[DFT-PBEsol] δ-titanium mononitride: cell length a = 4.204 Å, ρ = 5.531 g/cc, average nearest-neighbor distance = 2.102 Å, d_min(N–first shell) = 2.102 Å, distance from N to its farthest first-shell neighbor = 2.102 Å; vs measured: a = 4.24 Å, density 5.4 g/cm³ (cubic, 293 K)